With r2SCAN+rVV10, we obtain for the reaction O-WCl5* + NH3 → O-WCl4(NH2)* + HCl (co-reactant's ligand exchange; following O-H* + WCl6 → O-WCl5* + HCl; the grafted W is bonded to one O of the surface) on (101) face of α-cristobalite (SiO$_{2}$) bearing 4.9 single silanols (≡Si–OH) per square nanometre (computational cell spanning 1.63 nm^2) a change in the cell's outward dipole (after the step, with any gaseous product gone, from the surface before the step) of -0.04 e Å.